{"compound": "monoclinic Ca2AlGaO5 (calcium aluminum gallium oxide)", "space_group": "Cm", "method": "DFT (r2SCAN)", "electron effective mass [m_e]": 0.42}
{"compound": "trigonal BaTa2O6 (barium tantalum oxide)", "space_group": "P-31m", "method": "DFT (r2SCAN)", "remark": "doubtful", "electron effective mass [m_e]": 2.25}
{"compound": "trigonal SnHgS2 (tin mercury sulfide)", "space_group": "P3m1", "method": "DFT (r2SCAN)", "remark": "doubtful: the gap is so narrow that the bands may be inverted", "electron effective mass [m_e]": 0.49}
{"compound": "triclinic ordered Cd0.5Zn0.5I1.5Br0.5", "space_group": "P1", "method": "HSE06+D3(BJ)", "electron effective mass [m_e]": 0.33}
{"compound": "monoclinic InSbSe3", "space_group": "P2_1/m", "method": "r2SCAN-L", "electron effective mass [m_e]": 0.21}
{"compound": "hexagonal AlAsCa3O3", "space_group": "P6_3/mmc", "method": "BLYP", "electron effective mass [m_e]": 0.17}
{"compound": "cubic HfAuGa intermetallic", "space_group": "F-43m", "method": "DFT-LDA", "electron effective mass [m_e]": 0.37}
{"compound": "orthorhombic HgPb3SeTe3", "space_group": "Amm2", "method": "DFT (r2SCAN)", "electron effective mass [m_e]": 0.22}
{"compound": "tetragonal ordered Mg0.5Zn0.5KH2F", "space_group": "I4/mmm", "method": "DFT (r2SCAN)", "electron effective mass [m_e]": 0.41}
{"compound": "monoclinic BaO5SiZr", "space_group": "C2/c", "method": "hybrid DFT (HSE06)", "electron effective mass [m_e]": 1.06}
{"compound": "tetragonal RbAgCl2 (rubidium silver chloride)", "space_group": "P4/nmm", "method": "DFT (r2SCAN)", "electron effective mass [m_e]": 0.38}
{"compound": "ZnAl2SnO6", "space_group": "P-3m1", "method": "HSE06+D3(BJ)", "electron effective mass [m_e]": 0.46}